DFT results

Task: estimate the DFT (LDA) result for a sheet of InGa5Te6 (-1.2% biaxial strain in its plane).
Answer: harmonic mean of the directional hole effective masses 0.364 m_0

Task: estimate the GLLB-SC result for half-Heusler TaFeSb.
Answer: harmonic mean of the directional hole effective masses 0.965 m_0

Task: estimate the DFT (PBEsol) result for GeSi2O6 (C2, monoclinic) (-3% axial strain along [100] at fixed cross-section) (remark: doubtful).
Answer: harmonic mean of the directional hole effective masses 3.640 m_0

Task: estimate the DFT (PBE) result for rock-salt SrSe (Fm-3m).
Answer: harmonic mean of the directional hole effective masses 0.434 m_0